Calculated properties

According to TASK, the •C≡Si3 defect near the SiO2/4H-SiC(11-20) interface (interface 1, depth 0.9 Å on the 4H-SiC side) (remark: one site in one model; the same calculation in HSE06 failed its lab check) has an E(0/-1) − E_V in terms of the 4H-SiC valence band edge of 1.46 eV.